Calculated properties

fluorinated m-HfO2(-111) at a coverage of 18.3 F atoms nm⁻², C atom (in CH4, which has no bond to the surface; bonded to 4 H) of reacted AlHMe2 (split into CH3Al (on F) and CH4 (with no bond to the surface)), at a coverage of 0.76/nm² by r²SCAN ΔSCF on r²SCAN+rVV10 geometries (remark: its lab check passed, but had no case like this; the surface is metastable, as it has a lower form; other products may be lower) → C 1s core-level binding energy (CLBE, from the surface's pre-adsorption vacuum level, aligned to one measured peak) 290.76 eV
silicon, arsenic–nitrogen defect pair (As_Si–N_i), spin magnetic moments of 0 and 1 μB in charge states +2 and +1, respectively by HSE06 (remark: one charge is never the lowest (negative U); the pair isn't bound at some charges) → (2+/+) CTL above the VBM 0.23 eV, (2+/+) CTL below the CBM 0.91 eV
α-alumina, rhodium on the aluminum site (RhAl), charge -3, spin 1/2, about C1 symmetry, nucleus: O with 3 Al at 1.81 to 1.83 Å and 1 Rh at 2.05 Å, 2.05 Å from the atom with the most spin by HSE06 (remark: this charge is never the stable one) → ¹⁷O A-tensor eigenvalue of smallest magnitude 0.92 MHz, ¹⁷O HFC principal value Aii (second largest in magnitude) 1.89 MHz, ¹⁷O A-tensor eigenvalue of largest magnitude -14.9 MHz, core-polarisation term of the isotropic ¹⁷O HFCC 3.03 MHz
C in place of Si at the Pnma-NiSi(010)/TaN(0001) coincidence interface, the latter Ta-terminated and WC-type, A = 1.42 nm² per solute, coincidence lattice of 5:19 surface meshes, azimuthal rotation 7.4°, TaN strained by 3.5% and -3% by r2SCAN (remark: this method missed its lab check; an idealized interface, with no sites tried inside the TaN; the host has moments that may be an artifact; the conductor would break within itself first) → free-surface minus interface segregation energy per solute atom (Rice-Wang, negative = embrittling), with the solute on the TaN fracture surface -0.80 eV, change in work of separation per unit area, solute on the TaN fracture surface -0.09 J/m2
Si(110) with all other surface sites terminated by H, reaction Ge2H5* + H* → GeH2* + GeH4(g) (elimination from an adsorbed fragment; the group's GeH3 leaves with the other site's H, and its Ge atom bonds to that site) at two bonded surface atoms (Ge-Ge2H5 and Ge-H), computational cell spanning 1.25 nm^2 by RPBE//r²SCAN+rVV10 (remark: not checked against measurements) → reaction energy to the separated products 1.31 eV, energy change to the adsorbed products, before desorption 1.44 eV, desorption energy of the gas-phase product -0.12 eV
uncovered β-Ga2O3 (010) surface, ordered monolayer of the amine C18H39N (R-NH2 → RNH2*, R = octadecyl), coverage 2.91 molecules nm⁻², 2 per surface cell by rev-vdW-DF2 (remark: not checked against measurements; the uncoated surface has a lower, rebuilt form; includes a rearrangement of the surface) → ΔE_rxn per molecule (vs uncoated surface + gas, negative if favourable) -3.07 eV, reaction energy per unit area relative to the uncoated surface and gas-phase molecules (negative = favorable) -8.9 eV/nm²
gallium antimonide (space group #216), pure shear stress on the (111) plane in the [11-2] direction by r2SCAN → true shear stress τ at γ = 1.4% 0.39 GPa, true shear stress τ at γ = 3.5% 0.95 GPa, true shear stress τ at γ = 7% 1.79 GPa, true shear stress τ at γ = 10.5% 2.51 GPa, true shear stress τ at γ = 14% 3.10 GPa, true shear stress τ at γ = 17.5% 3.54 GPa
Pt(CH3)F5 + Al(CH3)3 → Pt(CH3)2F4 + Al(CH3)2F (gas-phase ligand exchange) by ωB97X-D3(BJ) → reacting Al-C bond distance in reactant 2 1.96 angstrom, Al-C Mayer BO (reacting bond, reactant 2) 1.05, Al Hirshfeld charge (reactant 2) 0.59 e
tetragonal strontium titanate, cadmium on the titanium site (CdTi), charge -1, spin 1/2, about C1 symmetry, nucleus: O with 2 Ti at 2.02 to 2.09 Å, 1 O at 2.24 Å and 2 Sr at 2.64 to 2.80 Å, with the most spin by r²SCAN on HSE06 geometries (remark: this charge is never the stable one; some of the distortion may be the host's own) → quadrupolar coupling constant χ of oxygen-17 -6.78 MHz, local spin population from Voronoi analysis 0.452 electrons
interstitial Ir in H-free amorphous SiOC at 9% C, midgap Fermi level by DD-PBE0 on r²SCAN geometries (remark: not checked against measurements; the glass is a bond-switching model) → ground-state charge state 1 e
amorphous GeSe2 network, reaction Ge-Se + H2S → Ge-SH + H-Se of one molecule with one Ge-Se bond, at one 2.39 Å bond picked as typical, with the attacked Ge bonded to 4 Se, and the leaving Se to 1 Se and 1 Ge at an angle of 102° to the bond by PBE0-D3(BJ) on r²SCAN+rVV10 geometries (remark: a learned potential made the glass; the highest of 3 saddles) → theoretical Γ-point band gap of the cell at the transition state 2.25 eV
hydroxylated monoclinic ZrO2(-111) surface (4.5 bridging OH/nm²), F atom (bonded to Si) of intact adsorbed SiF4, at a coverage of 0.75/nm² by HSE06 ΔSCF on r²SCAN+rVV10 geometries (remark: its lab check passed, but had no case like this; a bond of the surface opens) → F 1s core-level binding energy (CLBE, from the surface's pre-adsorption vacuum level, aligned to one measured peak) 690.03 eV
otherwise H-covered diamond(001)-2×1, reaction H(g) + SiH3* → SiH2* + H2(g) (abstraction by a radical) at a surface C atom, H on an adjacent C, 1.01 nm² surface cell by RPBE//r²SCAN+rVV10 (remark: not checked against measurements) → E_ads of the unreacted molecule (negative = bound) 0.06 eV, reaction energy ΔE, separated reactants → separated products -0.77 eV, reaction energy ΔE, separated reactants → adsorbed products (before desorption) -0.75 eV, desorption energy of the gaseous product -0.02 eV
the intermediate in the aqueous oxidation of the Si-Si bond of SiH(SiH3)(OH)-SiH3 (a cluster model of silicon) by H2SO5, 3 further explicit waters, etchant at 1 mol/L, its parts already together, multistep oxidation; at this point: adduct by B3LYP-D4/C-PCM → d(Si–Si) for the bond to the leaving group 2.348 angstrom
amorphous In-Ga-Zn oxide (In:Ga:Zn = 1:3:6), O atom (bonded to 4 Zn; 2.70 Å from the defect) at interstitial H (charge -1; as H on metal; nearest metals Zn at 1.7 Å, Zn at 1.7 Å, Zn at 3.1 Å, Zn at 3.1 Å and Zn at 3.3 Å) by r2SCAN (remark: such values missed their lab check; a learned potential made the glass; usually not the lowest form at this charge) → ¹⁷O quadrupole coupling constant (C_Q) 2.33 MHz, EFG asymmetry parameter η 0.37
reactant complex of the gas-phase abstraction MoH2(EtCp)2 + OH → MoH2(cyclo[C(CHCH3)CHCHCHCH])(EtCp) + H2O, total electron spin 1/2 by r²SCAN-D4//ωB97X-D3(BJ) (remark: not checked against measurements) → H − H(separated reactants) at 298 K -156.9 kJ mol⁻¹
4H-silicon carbide, aluminum–fluorine defect pair (Al_Si–F_i), ground-state configuration in each charge state by r2SCAN (remark: the pair may not be bound; its two charges lie on unlike sites or axes; not checked against measurements) → (0/2-) CTL above the VBM 1.19 eV, ∂(ε(0/-2) − E_VBM)/∂P 0 meV/GPa, pressure derivative of the (0/-2) level depth below the conduction-band minimum 3 meV/GPa
amorphous In-Zn oxide (In:Zn = 1:5), O atom (bonded to 4 Zn at 1.94 to 2.03 Å) (the higher in coupling of 2 such), defect-free, quenched sample 5 by LAK on r²SCAN geometries (remark: such values missed their lab check; a learned potential made the glass) → ¹⁷O quadrupole coupling constant (C_Q) -0.99 MHz
amorphous WO3 network, reaction W-O + H2S → W-SH + H-O of one molecule with one W-O bond, at one 1.7 Å bond picked for a low transition state, with the attacked W bonded to 4 O, and the leaving O to 1 W by r²SCAN+rVV10 (remark: a learned potential made the glass; other bonds change too; its cells are open ones, with large voids) → ΔZPE of the pre-reaction complex (vs. free molecule + bare glass) 0.10 eV
formation of RhHBrCl(CO)2 from RhCl(CO)2 and HBr by gas-phase oxidative addition by ωB97X-D3(BJ) → Rh Hirshfeld charge (first reactant) 0.27 e, reacting Br-H bond distance in reactant 2 1.42 angstrom, Br-H Mayer BO (reacting bond, reactant 2) 0.99, Br Hirshfeld charge (reactant 2) -0.10 e
otherwise bare Ge(001)-(2×1), reaction SbH* → Sb* + H* (decomposition of an adsorbed fragment; the group's H moves to a surface Ge atom that is three or more bonds from its site) bridging neighbouring atoms of two dimers in one row (Ge and Ge), 2.56 nm² simulation cell by transition-state theory on r²SCAN+rVV10 (remark: this method missed its lab check on barriers) → log10 of k in 1/s for the activated step at a temperature of 300 °C 3.3, log10 of k in 1/s for the activated step at a temperature of 400 °C 4.8, log10 of k in 1/s for the activated step at a temperature of 500 °C 6.0
free-standing wurtzite (P6_3mc) ZnO(0001) slab with 6 cation layers, 2×2 cell, 1 O²⁻ added on the positive face and 1 O²⁻ removed from the negative face per 36 Å² cell by r²SCAN+rVV10 (remark: not checked against measurements) → surface stress component parallel to the 6.46 Å lattice vector (positive = tensile) 0.33 N/m, surface stress f⊥ (perpendicular to the 6.46 Å cell edge, positive for tension) 0.33 N/m, shear surface stress abs(f12) (axis 1 along the 6.46 Å lattice vector) 0.00 N/m
tetragonal lead titanate (space group #99), potassium interstitial (K_i) by r2SCAN → net atomic charge of K from Bader analysis, defect charge state +1 0.73 e
clean copper (100) surface, ordered monolayer of the thiol C6H5F9S (R-SH → RS* + ½ H2, R = 1H,1H,2H,2H-perfluorohexyl), coverage 2.63 molecules nm⁻², 1 per surface cell by rev-vdW-DF2 (remark: not checked against measurements; without the metal adatoms that real thiolates bind) → ΔE_rxn per molecule (vs uncoated surface + gas, negative if favourable) -1.89 eV, reaction energy per unit area relative to the uncoated surface and gas-phase molecules (negative = favorable) -5.0 eV/nm²
hydroxylated anatase TiO2(001) surface (4.7 terminal OH/nm²), O atom (bonded to Mo) of intact adsorbed MoO2Cl2, at a coverage of 0.78/nm² by PBEsol ΔSCF on r²SCAN+rVV10 geometries (remark: not checked against measurements; the real surface's full reconstruction is left out) → ΔBE(O 1s) vs. O bonded to Mo in MoO2Cl2(g) -1.36 eV
antipolar orthorhombic (Pbca) HfO2 with In on 6.25% of the cation sites and compensating vacancies on 1.56% of the O sites, clamped to the polar phase's (001) plane at -2% biaxial strain, in its own lowest orientation, one quasi-random Hf30In2O63 cell by LDA (remark: not checked against measurements) → energy above the polar Pca2_1 film -42.6 meV per formula unit
α-cristobalite SiO2(101) slab with single (Q3) silanols at a coverage of 4.9 nm⁻², O atom (in C9H21O3Ti; bonded to C and Ti; one of 3 alike) of the adsorbed product of the step O-SiMe3* + Ti(OiPr)4 → O-Ti(OiPr)3* + SiMe3(OiPr) (earlier: SiMe3(NMe2) binds at O-H and loses NMe2 as HNMe2), at a coverage of 0.61/nm² by r²SCAN ΔSCF on r²SCAN+rVV10 geometries (remark: not checked against measurements; the product may have lower forms) → O 1s XPS chemical shift vs. O bonded to C and Ti in gaseous Ti(O-i-Pr)4 0.77 eV, initial-state part of the O 1s shift (relative to O bonded to C and Ti in gaseous Ti(OiPr)4) 1.37 eV, final-state (screening) part of the O 1s shift (relative to O bonded to C and Ti in gaseous Ti(OiPr)4) -0.60 eV
h-BN-like GaN with 33.3% Gd substitution on the cation sublattice, layers constrained to be planar, epitaxially strained to the (0001) plane of the wurtzite phase at +3% biaxial strain, single Ga32Gd16N48 SQS by r²SCAN+rVV10 (remark: not checked against measurements) → lattice constant a 3.506 angstrom, unit-cell parameter c 5.001 angstrom
ruthenium monosilicide (space group #221), pure shear stress on the (001) plane in the [100] direction by RPBE (remark: past the first instability in r2SCAN) → true shear stress τ at γ = 35% 21.4 GPa
BCl3 on (2×2)-reconstructed InP(100) with one H per surface P dimer, associative (non-dissociative) adsorption at 0.72 nm⁻² by r²SCAN+rVV10 → energy cost of deforming the surface to its adsorbed geometry 0.26 eV, deformation energy of the adsorbate 1.29 eV, adsorbate-surface interaction energy relative to the deformed fragments -2.67 eV, nonlocal vdW term of the adsorption energy -0.32 eV, ZPE change on adsorption 0.00 eV, highest harmonic vibrational frequency of the adsorbate 738 cm-1
TaAl3 (space group I4/mmm), D022 structure, in hydrostatic tension by r2SCAN → d_min(Ta–Al) at peak stress (neighbor pairs of the unstrained lattice) 3.12 angstrom, max. Ta-Al interatomic distance at max. stress (zero-strain neighbor list) 3.33 angstrom, shortest Al–Al bond length at peak stress among bonds present in the unstrained crystal 3.12 angstrom, maximum Al-Al distance at maximum stress among pairs that are neighbors at zero strain 3.33 angstrom
the reaction Si3H8* → SiH3SiH2* + SiH3* on Si-terminated C54-TiSi2(111) precovered with 10.3 CH3 per nm², 1.36 nm² cell by r²SCAN+rVV10//rev-vdW-DF2 (remark: the same calculation in rev-vdW-DF2 missed its lab check on clean surfaces' barriers; the layer has a lower arrangement that the search missed; the surface itself rearranges; may include a further rebuilding of the surface; only an estimate, as no saddle converged; it binds differently on the clean surface) → ETS(covered) − ETS(clean), both relative to the gas phase 3.18 eV